1. RuNiCu8Al2 [P3m1, trigonal]: r²SCAN DOS near E_F (about ±0.4 eV) 0.512 states/eV per atom
2. MgPtIn [F-43m, cubic]: WC DOS near E_F (about ±0.4 eV) 0.432 states/eV per atom